First-principles data

When the gas-phase protolysis Pt(CH3)3Cp + CH3SH → Pt(CH3S)(CH3)2Cp + CH4 is calculated with ωB97X-D3(BJ), the length of the new platinum–sulfur bond in the first reaction product is 2.30 Å, the Mayer bond order of the new Pt-S bond in the first product is 0.92, the Hirshfeld charge q(Pt) in the first product is 0.47 e, the length of the newly formed H–C bond in the second product is 1.10 Å and the Mayer bond order of the second product's new hydrogen–carbon bond is 1.00.